DFT results

At the SevenNet-0 (machine-learned potential) level, Sn2CdPbSe4 in Pmmm, No. 47 (+1.12% shear strain between [100] and [010]) shows a softest optical mode frequency at q = 0 (negative if unstable) of -56.99 cm⁻¹.